Calculated properties

Compound, Space group, Case, Method, Volume [Å^3/atom]
Pt3W, No. 139, -1.5% biaxial strain parallel to (001), PET-OMat-S (machine-learned potential), 15